* NiO6PbTl2 (C2): DFT (r2SCAN) average DOS within approximately ±0.4 eV of the Fermi level 0.501 states/eV per atom
* Fe3Pd5 (Cmmm): DFT (r2SCAN) average DOS within approximately ±0.4 eV of the Fermi level 0.691 states/eV per atom, spin polarization near the Fermi level -62.40 %, largest on-site spin moment 3.450 μ_B
* CrPd5P (P4/mmm), neutral P vacancy, 28-atom cell: DFT-LDA average DOS within approximately ±0.4 eV of the Fermi level 0.815 states/eV per atom, spin polarization near the Fermi level 59.56 %, total magnetization of the cell 10.92 μ_B, largest on-site spin moment 2.746 μ_B
* PtTi3 (Pm-3n), Ti-site Cd (CdTi), doped with 4.17% cadmium: DFT (PBEsol) average DOS within approximately ±0.4 eV of the Fermi level 1.143 states/eV per atom
* BaGeSn2 (I-42m): PBEsol+D3(BJ) average DOS within approximately ±0.4 eV of the Fermi level 0.492 states/eV per atom
* CN2TiZr2 (P3m1): hybrid DFT (HSE06) average DOS within approximately ±0.4 eV of the Fermi level 0.265 states/eV per atom
* CaRh2GaGe (I4mm), Si substituting for Ga, 1 in 5: DFT (PBEsol) average DOS within approximately ±0.4 eV of the Fermi level 0.391 states/eV per atom
* InNbTi2 (Fm-3m), In-site Pb (PbIn), 1 out of 8: HSE12s average DOS within approximately ±0.4 eV of the Fermi level 0.726 states/eV per atom